According to DFT (r2SCAN), Hf$_3$Ta$_2$N$_6$ [P$\bar{3}$m1] has a formation energy of -1.49 eV per atom.